formula  case  method  remark  result
clean TiN(100) surface  reaction [C8H17S]* + Ru(tmm)(CO)3 → [C8H17S]Ru(tmm)(CO)2* + CO (Ru(tmm)(CO)3 = tricarbonyl(trimethylenemethane)ruthenium) at a full inhibitor layer of 1-octanethiol (bound by OctSH → C8H17S* + ½ H2; 5.6 per nm²), less one molecule per cell,, 1.78 nm² periodic slab model  rev-vdW-DF2//r2SCAN+rVV10  not checked against measurements; from a constrained structure, not a true saddle; its electronic state is in doubt; the reference layer relaxed to a lower form  activation energy from the adsorbed state 3.49 eV
clean W(110)  reaction [C5H7O2]* + WF6 → F* + [C5H7O2]WF5* at a full inhibitor layer of acetylacetone (enol) (bound by Hacac → C5H7O2* + ½ H2; 2.7 per nm²), 1.48 nm² periodic slab model  rev-vdW-DF2//r2SCAN+rVV10  not checked against measurements; the adsorbed precursor is ionized, so this holds only at about one per cell  activation energy from the adsorbed state 1.67 eV
bare Cu(100)  reaction Ru(EtCp)2 → C14H17Ru* + H* (by C-H scission; Ru(EtCp)2 = bis(ethylcyclopentadienyl)ruthenium) at a full inhibitor layer of (dimethylamino)trimethylsilane (bound by SiMe3(NMe2) → SiC5H14N* + ½ H2; 2.0 per nm²), 1.01 nm² cell  rev-vdW-DF2//r2SCAN+rVV10  not checked against measurements; crowded by its periodic images  activation energy from the adsorbed state 2.19 eV
O-Mo(CO)3(cht·H)*-decorated amorphous TiO2 (4.1 OH per nm²), made by O-H* + Mo(cht)(CO)3 → O-Mo(CO)3(cht·H)*  reaction Mo(CO)3(cht·H)* + H2 → Mo(CO)2(cht·H)(H2)* + CO, 1.46 nm² periodic slab model  rev-vdW-DF2//r2SCAN+rVV10  not checked against measurements; a lower path may exist; one patch of a glass that a learned potential made; the ligand could probably leave far faster unaided  activation energy from the adsorbed state 0.96 eV; TS energy relative to separated reactants 0.87 eV
low-cristobalite SiO2(101) carrying 4.9 surface-bound OCH3 species per nm²  reaction HfCl4 → HfCl3* + Cl* (opening one of the surface's Si-O bonds), 1.63 nm² periodic slab model  HSE06-D3(BJ)//r2SCAN+rVV10  r2SCAN+rVV10 missed its lab check on barriers; a higher saddle may lie on the way  activation energy from the adsorbed state 1.78 eV; TS energy relative to separated reactants 0.73 eV
amorphous HfO2 with 6.7 OH/nm²  reaction C11H19O2* + H2O → Hthd + OH* at a full inhibitor layer of 2,2,6,6-tetramethyl-3,5-heptanedione (enol) (bound by Hthd + OH* → C11H19O2* + H2O; 1.7 per nm²), 1.19 nm² periodic slab model  r2SCAN+rVV10  this method missed its lab check on layers' densities and losses; crowded by its periodic images; one patch of a glass that a learned potential made  activation energy from the adsorbed state 1.85 eV; TS energy relative to separated reactants 0.69 eV
Si(110) slab with one H adsorbed on each Si atom of the top layer  reaction Si-H* + MoCl5 → Si-MoCl4* + HCl, 1.25 nm² periodic slab model  rev-vdW-DF2//r2SCAN+rVV10  r2SCAN+rVV10 missed its lab check on barriers; a spin crossing wasn't calculated  activation energy from the adsorbed state 1.26 eV; TS energy relative to separated reactants 0.79 eV
Al2O3 (amorphous, 7.2 surface F per nm²)  reaction F* + Hf(MeCp)2Me(OMe) → Me* + Hf(MeCp)2F(OMe) (Hf(MeCp)2Me(OMe) = methoxo(methyl)bis(methylcyclopentadienyl)hafnium), 2.22 nm² periodic slab model  ωB97M-V//r2SCAN+rVV10  r2SCAN+rVV10 missed its lab check on barriers; a lower path may exist; an unconfirmed saddle; one patch of a glass that a learned potential made; the slab has a lower form  activation energy from the adsorbed state 1.69 eV; TS energy relative to separated reactants -0.69 eV
a-Si3N4 surface at coverages of 4.3 nm⁻² for F and 4.3 nm⁻² for NH  reaction F* + Hf(NEtMe)4 → NEtMe* + HfF(NEtMe)3 (Hf(NEtMe)4 = tetrakis(ethylmethylamido)hafnium), 1.16 nm² periodic slab model  r2SCAN+rVV10  this method missed its lab check on barriers; crowded by its periodic images; its edge-sharing tetrahedra may be unusually reactive; one patch of a glass that a learned potential made; the slab has a lower form  activation energy from the adsorbed state 1.00 eV; TS energy relative to separated reactants -0.31 eV